Simulation summary

1. regular Si–Si bond near the Si(001)/SiO2 interface, at a depth of 0.2 Å in amorphous SiO2 from interface 2, with 1 O and 3 Si nearest neighbors: TASK (remark: one site in one model; shallow levels aren't counted) stable charge state throughout the Si band gap 0.00 e
2. Si dangling bond (backed by two Si and one O) with added F near the interface of La-doped HfO2/SiO2 on Si(001), top interface SiO2/Si(001), no. 1, 0.5 Å on the Si side: r2SCAN (remark: one site in one model; shallow levels aren't counted; a lower structure may be missing) stable charge state throughout the Si band gap 0.00 e
3. Si4O5N2 on a Si(001) substrate, Si dangling bond (backed by three Si, a model of the Pb1 centre) with P in place of the Si near the interface, 1.1 Å from interface 2 on the Si side: HSE06 (remark: one site in one model; shallow levels aren't counted) stable charge state throughout the Si band gap 0.00 e